BiI2O2Y, two-dimensional structure
functional: HSE06 hybrid DFT
calculated largest gap near E_F: 2.671 eV
calculated highest occupied to lowest unoccupied eigenvalue gap: 2.671 eV

SbTe in P-3m1
functional: MN15
remark: doubtful
calculated largest gap near E_F: 0.785 eV
calculated highest occupied to lowest unoccupied eigenvalue gap: 0.785 eV

IK5O2Pd in P4/mmm, V_I[0], periodic cell with 36 atoms
functional: r2SCAN meta-GGA
calculated largest gap near E_F: 0.383 eV
calculated highest occupied to lowest unoccupied eigenvalue gap: 0.383 eV

GeSi5 in P-6m2, Ga_Si (site 2 of 5), substitution level 1/40
functional: HSE06 hybrid DFT
remark: doubtful
calculated largest gap near E_F: 0.585 eV
net spin magnetic moment per cell: 0.000 μB
largest on-site spin moment: 0.000 μB